Calculated properties

* (10-10) Au7Ag2 surface (space group P-31m), t_film = 8.6 Å: r²SCAN+D4+SOC calculated energy gap 0.0 eV
* Ti3FeIr2 (space group P4/mmm), (101) surface, 8.4 Å film: BLYP calculated energy gap 0.0 eV